Within DFT-PBEsol, InAlSb2 [P3m1] (-1.5% biaxial strain in the (0001) plane) is found to have a theoretical band gap of 0.43 eV.